Computed values

Neutral Y_Ir in Ir4MgY [F-43m] (24-site supercell, all Δμ = 0 relative to the elemental phases) was studied in SevenNet-0 (machine-learned potential), where its formation energy equals 0.62 eV.
Within r²SCAN, neutral Va_Al (2-fold site) in Al5Ru [I4/mcm] (24-atom simulation cell, Ru-rich chemical potentials) is found to have a formation energy of 1.87 eV.
Neutral Va_Te (site 1 of 2) in Cd5S6Te2Zn3 [R3m] (48-site supercell, all Δμ = 0 relative to the elemental phases) was studied in GGA-PBEsol, where its formation energy equals 0.56 eV.
A neutral H vacancy (1-fold site) in K3MnH5 [I4/mcm] (36-atom cell, from the pure elements) was studied in GGA-PBEsol (remark: not the ground state), where its formation energy equals 1.07 eV.
Neutral Au_Bi in AuBiNi [F-43m] (24-site supercell, all Δμ = 0 relative to the elemental phases) was studied in HSE06 (remark: doubtful: it includes the strain energy of another functional's geometry), where its formation energy equals 1.17 eV.
Neutral Va_Sn (next to 3 In, 4 Ni and 2 Rh) in In3Ni5RhSn3 [Pmm2] (24-site supercell, all Δμ = 0 relative to the elemental phases) was studied in GGA-PBEsol, where its formation energy equals 2.18 eV.
Within SevenNet-0 (machine-learned potential), a neutral Si vacancy (next to 4 Mo, 5 Si and 1 W) in HfWMo2Si8 [Cmmm] (24-atom cell, from the pure elements) is found to have a formation energy of 0.88 eV.
Within GGA-PBEsol, neutral Co_Al (site 1 of 5) in Al9CoMo2 [P1] (36-site supercell, all Δμ = 0 relative to the elemental phases) is found to have a formation energy of 0.19 eV.
Neutral Au_Rh (site 1 of 2) in AuRh3Y4 [P4/mmm] (32-site supercell, all Δμ = 0 relative to the elemental phases) was studied in r²SCAN, where its formation energy equals 0.02 eV.
A neutral Co vacancy (site 3 of 3) in Co5Ge [Cmmm] (36-atom cell, Co-rich) was studied in r2SCAN+rVV10 (remark: doubtful: it includes the strain energy of another functional's geometry), where its formation energy equals 1.50 eV.
Within MACE-MPA-0 (machine-learned potential), a neutral Sr vacancy in SrAuAl4Ge2 [R-3m] (32-atom cell, from the pure elements) is found to have a formation energy of 2.59 eV.
Within r²SCAN, a neutral Mg-on-Al antisite (site 2 of 3) in Ca2MgAu3Al4 [P-4m2] (30-atom cell, from the pure elements) is found to have a formation energy of 0.20 eV.
Neutral Br_i in Bi2Br7Cs [P-1] (40-site supercell, all Δμ = 0 relative to the elemental phases) was studied in GGA-PBEsol, where its formation energy equals 0.69 eV.
Within r²SCAN, neutral antisite Be on the Ag sublattice in BeAgVO$_4$ [I-4, no. 82] (35-atom simulation cell, with respect to the elemental phases) is found to have a formation energy of -0.72 eV.
Neutral Va_Ni (6-fold site) in Co3CuNi2S8 [R3m] (28-site supercell, all Δμ = 0 relative to the elemental phases) was studied in LDA (remark: doubtful: it includes the strain energy of another functional's geometry), where its formation energy equals 2.77 eV.
Neutral Va_In (11-fold site) in CoIn5Yb [P4/mmm] (28-site supercell, all Δμ = 0 relative to the elemental phases) was studied in r²SCAN, where its formation energy equals 1.32 eV.